DFT results

When the (110) surface of marcasite-type RuP2 (Pnnm) (ending in P over P and 2 Ru, from the bulk band edges) is calculated with HSE06, the valence band maximum below the vacuum level is 6.09 eV.